Calculated properties

Q: What does r2SCAN+rVV10 give for polar orthorhombic (Pca21) Hf0.5Zr0.5O2 with Ga on 12.5% of the cation sites and compensating vacancies on 3.12% of the O sites ((111) film at 0% biaxial strain, one quasi-random Hf14Zr14Ga4O62 cell) (remark: not checked against measurements)?
A: The lattice constant a is 5.245 Å, the lattice constant b is 5.003 Å and the lattice constant c is 5.083 Å.

Task: estimate the DFT (r2SCAN) result for a Ga atom (bonded to 5 O; 3.99 Å from the defect) at an O vacancy holding one H (charge -1; as H on metal; the missing O was bonded to 3 Ga; nearest metals Ga at 1.6 Å, Ga at 1.6 Å, Ga at 2.1 Å, Ga at 3.3 Å and Ga at 3.4 Å) in Ga₂O₃ (amorphous) (remark: such values missed their lab check; a learned potential made the glass; metals trap two of the electrons, and in HSE06 such forms are almost never as stable as charge +1).
Answer: quadrupole coupling C_Q of ⁷¹Ga 13.8 MHz and field-gradient asymmetry η 0.32

Q: What does hybrid DFT (HSE06) give for a Fe interstitial in diamond cubic Si (No. 227) (defect charge +1, electron spin 3/2, point symmetry close to C_3v)?
A: The net spin on all the Fe atoms is 2.77 electrons and the net spin on all the Si atoms is 0.23 electrons.

Q: What does transition-state theory on r2SCAN+rVV10 give for the reaction TiCl4 → TiCl4* (between the inhibitors) at a full inhibitor layer of butanethiol (bound by BuSH → C4H9S* + ½ H2; 5.7 per nm²), less one molecule per cell, on bare Ru(0001) (1.57 nm² cell, gas at 10 Pa) (remark: not checked against measurements; each molecule is taken to wait as the bound ion; from a constrained structure, not a true saddle; the inhibitors move aside, over an unknown barrier; the top may be a constrained point on the way into the layer; with estimated vibrations)?
A: The log10 of the reverse rate constant in s⁻¹ (250 °C) is -5.2 and the log10 of the reaction probability per collision (250 °C) is -2.5.